Calculated properties

formula	symmetry	functional	reflectance trough wavelength [nm]	reflectance at the dip [%]
tetragonal Rb<sub>2</sub>NiBr<sub>4</sub>Cl<sub>2</sub>	I4/mmm	r2SCAN+U+rVV10	690	4
YPdPt2Ge2	P-3m1	DFT (r2SCAN)	400	35
tetragonal InZrTe	P4/nmm	DFT (r2SCAN)	650	37
CaZn2Ga	Amm2	DFT (r2SCAN)	570	60
tetragonal YFePd<sub>6</sub>	P4/mmm	DFT (r2SCAN)	610	49
monoclinic Sc<sub>3</sub>Au<sub>4</sub>Al<sub>7</sub>	C2/m	DFT (r2SCAN)	440	50
tetragonal CuGaAl	P4<sub>2</sub>/mmc	DFT (r2SCAN)	650	45
rhombohedral SrPdInGa	R3m	DFT (r2SCAN)	430	23
PdPtCuSb	F-43m	DFT (r2SCAN)	660	38
tetragonal Sc<sub>3</sub>Au<sub>4</sub>In	P4/mmm	DFT (r2SCAN)	460	39
tetragonal HoSe<sub>2</sub>	P4/nmm	DFT (r2SCAN)	470	16
tetragonal Mg<sub>3</sub>Pt<sub>12</sub>Ga	P4/mmm	DFT (r2SCAN)	650	59